Simulation summary

Crystal & Functional & Oxygen coverage [ML] \\
\hline
oxygen on Ru(0001), after 3 L of O2 at 200 K & kinetic Monte Carlo on PET-MAD (a learned potential) & 0.63 \\
adsorbed oxygen on the (111) face of platinum held at a strain of +2% and exposed to 1000 L of O2 at T = 250 K & kinetic Monte Carlo on PET-MAD (a learned potential) & 0.79 \\